Calculations on rhombohedral CaOsF$_6$ in R-3m with PBEsol (remark: doubtful: the average over energy may be far from the value at the Fermi level itself, and can even change the other way) yield a DOS near E$_F$ (about ±0.2 eV) of 0.877 states/eV per atom.